First-principles data

Crystal; Symmetry; System; Theory; Total magnetic moment per atom [Bohr magnetons per atom]
Ir2CoAl; -; (11-20) film, about 8 Å thick, with Ag for the outermost Al; HSE06; 0.51
IrFe4; #87; (110) face, 4.6 Å film; GGA-PBEsol; 2.37